GaCu$_2$NiSc$_4$ (space group R$\bar{3}$m), (11$\bar{2}$0) surface plane, slab thickness = 6.8 Å / PET-OMat-S (machine-learned potential) / surface energy: 1.21 J/m2
Sn$_2$Al$_3$CoLa$_3$ (space group P31m) / LDA / density of states within about 0.4 eV of the Fermi level: 0.557 states/eV per atom
Rb2Ba3Cu2Sb2S10 (space group C2/m), neutral Sb-on-S antisite (next to 1 Cu and 1 S), 38-atom cell / GGA-PBEsol (remark: doubtful: it relaxed to a cell whose proportions differ from the given one's by over 8%) / net spin moment of the cell: 0.998 μB / largest spin moment on one atom: 0.188 μB
In2Al3P4Sb (space group Cm) / r²SCAN / calculated widest gap near the Fermi level: 1.451 eV / calculated gap between filled and empty levels: 1.451 eV
ZrAuAl2, (001) film, about 13 Å thick (on the ordered crystal's own axes) / HSE / density of states within about 0.2 eV of the Fermi level: 0.554 states/eV per atom
In5N2P3 (space group Cm), (010) surface, 3.9 Å film / GGA-PBEsol / calculated smallest direct gap: 1.629 eV
ordered Sn$_{0.375}$Ge$_{0.625}$ (space group P$\bar{4}$3m), C atom occupying a Sn lattice site (CSn), 16.7% C-doped / r²SCAN / lattice constant a: 5.846 Å / mean distance from the doped site to its 4 nearest neighbours: 2.189 Å / change in volume per atom: -8.390 %
NaAg2PS4 (space group I-42m) / PET-OMat-S (machine-learned potential) / elastic constant C44: 16.79 GPa / highest zone-centre vibration of the computed cell: 490.5 cm⁻¹ / Poisson's ratio (Hill average): 0.336 / longitudinal speed of sound in a polycrystal: 4.146 km/s / transverse speed of sound in a polycrystal: 2.060 km/s / elastic Debye temperature: 242.3 K
TiHf$_2$Te$_6$ (space group C2/m), two-dimensional crystal, 2 layers thick / optB88-vdW / work function: 4.91 eV
Sb2S3 (space group P21/m), sheet, 1 layer / EV93 / ionization potential: 4.73 eV
AlGa$_2$Pd$_2$, slab cut parallel to the (10$\bar{1}$0) plane, with a thickness of about 11 Å, orientation given in the ordered crystal's own axes / HSE / calculated band gap: 0.00 eV
Cu$_4$PtLa (space group P$\bar{6}$m2), Ag atom occupying a Pt lattice site (AgPt), site fraction 1/6 / GGA-PBEsol / density of states within about 0.4 eV of the Fermi level: 0.491 states/eV per atom
TiLi$_2$K$_2$S$_4$ (space group P1) / r²SCAN / formation energy: -1.47 eV/atom
chalcopyrite AgAlS2 (space group I-42d), Pd substituting for Al, 1 in 8 / r²SCAN+D3(BJ)-ATM / net spin moment of the cell: 3 μB / largest spin moment on one atom: 1.013 μB
SnTa$_2$O$_6$ (space group C2/m), (110) surface plane, slab thickness = 10.6 Å / r²SCAN+rVV10 (remark: doubtful: the cells may differ in a second way, such as a distortion that only some of them made, so their differences needn't come from the stated change) / calculated band gap: 3.08 eV
gamma-MoC, Cr atom occupying a Mo lattice site (CrMo), site fraction 1/18 / r²SCAN / density of states within about 0.4 eV of the Fermi level: 0.224 states/eV per atom
U2Pt2In (space group P4/mbm) / r²SCAN (remark: not the ground state) / density of states within about 0.2 eV of the Fermi level: 1.252 states/eV per atom / spin polarisation near the Fermi level: 42.09 % / largest spin moment on one atom: 2.159 μB
ordered In$_{0.875}$Al$_{0.125}$P$_{0.25}$Sb$_{0.75}$ (space group Pm), Se atom occupying a P lattice site (SeP) (next to 4 In), site fraction 1/4 / LDA (remark: doubtful: it includes the strain energy of another functional's geometry) / substitution energy: -0.30 eV
MoTaS$_2$Se$_2$, P atom occupying a S lattice site (PS) (next to 2 Mo and 1 Ta) in a sheet, site fraction 1/12 / GGA-PBEsol / density of states within about 0.4 eV of the Fermi level: 0.436 states/eV per atom
InTiHf$_2$N (space group P4/mmm), neutral Hf-on-Ti antisite (HfTi), 30 atoms/cell / r²SCAN+SOC / calculated gap between filled and empty levels: 0.000 eV
Mo$_2$AsP$_2$ (space group Cm) / LDA / density of states within about 0.4 eV of the Fermi level: 0.420 states/eV per atom
Mg$_2$GeSi$_2$O$_8$ (space group C2/m), (001) surface plane, slab thickness = 15.2 Å / r²SCAN / calculated smallest direct gap: 3.179 eV
HfBa$_2$Te$_4$ (space group P2$_1$/m) / HSE / calculated widest gap near the Fermi level: 2.193 eV / calculated gap between filled and empty levels: 2.193 eV
Au$_3$V (space group I4/mmm), Ni atom occupying an Au lattice site ($\mathrm{Ni_{Au}}$) (site 1 of 2), site fraction 1/24 / GGA-PBEsol / density of states within about 0.4 eV of the Fermi level: 0.906 states/eV per atom / spin polarisation near the Fermi level: -2.74 % / net spin moment of the cell: 0.404 μB / largest spin moment on one atom: 2.228 μB